Simulation summary

Crystal, System, Method, Remark, Length of the new Si-O bond in the product [Å]
amorphous SiO2 with 4.1 OH per nm², "reaction O-H* + SiMe3(NEt2) → O-SiMe3* + HNEt2 (first ligand exchange), 1.45 nm² cell", r²SCAN+rVV10, one patch of a glass that a learned potential made; the reference surface relaxed to a lower form, 1.69